At the r2SCAN meta-GGA level, orthorhombic Cu2 Mg1 S4 Si1 (Pmn2_1) shows a largest shear thickness coupling k2 of 1.8 %, a largest clamped film e31f of 0.33 C/m² and a largest harvesting figure of 1.5 GPa.

According to r2SCAN meta-GGA, tetragonal O5 Re1 Sm2 (P4/n) (at 600 kelvin) has a lattice thermal conductivity of 2.3 W/(m K), an isotopically pure lattice thermal conductivity of 2.3 W/(m K), a lattice thermal conductivity in 100 nm grains of 1.9 W/(m K), a lattice thermal diffusivity of 0.79 mm²/s, an isochoric heat capacity of 2.89 MJ/(m³ K) and a heat capacity weighted anharmonic linewidth percent of frequency of 4.8.

At the DFT (PBEsol) level, tetragonal Co5 Fe1 Ga4 (P4/mmm) shows a resistivity at 300 K of 13.0 μΩ cm.

At the r2SCAN with spin–orbit coupling level, valence-band holes in trigonal Ba3 Mg1 O8 Si2 (P-3) (remark: The holes are so heavy that they may hop rather than move in bands, which the calculation assumes) shows a Seebeck coefficient at 900 K (doping 1e+18 per cm³) of 836 μV/K, a Seebeck coefficient at 900 K (doping 1e+19 per cm³) of 638 μV/K, a Seebeck coefficient at 900 K (doping 1e+20 per cm³) of 440 μV/K and a Seebeck coefficient at 900 K (doping 1e+21 per cm³) of 244 μV/K.

At the r2SCAN meta-GGA level, GaTaO4 (Cmmm) (at 300 K) shows a frequency below which heat is carried (50%) of 87 cm-1 and a frequency below which heat is carried (90%) of 272 cm-1.

At the r2SCAN+rVV10 and r2SCAN level, monoclinic F1 In1 Se1 (C2/m) shows an electron Frohlich coupling of 1.24, an electron polaron binding of 36 meV, an electron polaron mass of 0.30 m_e, a hole Frohlich coupling of 2.44, a hole polaron binding of 78 meV and a mean longitudinal polar phonon of 29 meV.

At the HSE06 with spin–orbit coupling level, electrons in AgAl3As2Se2 (P-4m2) shows a highest power factor over relaxation time (with a coefficient of at least 100 microvolt per K, 300 K) of 2.2 ×10¹⁰ W/(m K² s) and a highest power factor over relaxation time (with a coefficient of at least 100 microvolt per K, 600 K) of 19 ×10¹⁰ W/(m K² s).

According to r2SCAN+rVV10, orthorhombic Ba5 P4 (Cmce) has a highest phonon frequency of 366 cm-1.

According to r2SCAN+rVV10 and r2SCAN, monoclinic Mg3 O12 Si4 (Cc) has a strongest Raman line of 199 cm-1, a strongest Raman line percent of area of 26, a strongest Raman line efficiency of 22 ×10⁻⁹ per cm per sr, a total Raman efficiency of 87 ×10⁻⁹ per cm per sr and a mean electronic permittivity of 2.43.

At the r2SCAN meta-GGA level, tetragonal Al2 Cr1 S4 (I-4) (at 600 kelvin) shows a frequency below which heat is carried (50%) of 52 cm-1 and a frequency below which heat is carried (90%) of 136 cm-1.

At the r2SCAN with spin–orbit coupling level, electrons in Mg2SnS4 (Pnma) shows a Seebeck coefficient at 600 K (doping 1e+18 per cm³) of -659 μV/K, a Seebeck coefficient at 600 K (doping 1e+19 per cm³) of -461 μV/K, a Seebeck coefficient at 600 K (doping 1e+20 per cm³) of -266 μV/K and a Seebeck coefficient at 600 K (doping 1e+21 per cm³) of -84 μV/K.

At the r2SCAN+U level, monoclinic O8 P2 Sc1 V1 (C2/m) shows a rms displacement at 298 K (P, a) of 0.060 Å, a rms displacement at 298 K (P, b) of 0.060 Å, a rms displacement at 298 K (P, c) of 0.067 Å, a rms displacement at 298 K (O, a) of 0.080 Å, a rms displacement at 298 K (O, b) of 0.081 Å and a rms displacement at 298 K (O, c) of 0.080 Å.